Simulation summary

rhombohedral TlBiS₂ (thallium bismuth sulfide) in R3̄m / r²SCAN / electron effective mass 0.21 m_e
orthorhombic SnIBr (tin(II) bromide iodide) in Pnma / r²SCAN / electron effective mass 0.49 m_e